Calculated properties

Crystal & Symmetry & Functional & Sc 3d partial density of states at the Fermi level per eV per Sc atom & Zn 3d partial density of states at the Fermi level per eV per Zn atom \\
\hline
ordered ScMg$_{2.5}$Zn$_{0.5}$ & Amm2, no. 38 & r2SCAN meta-GGA & 1.83 & 0.011 \\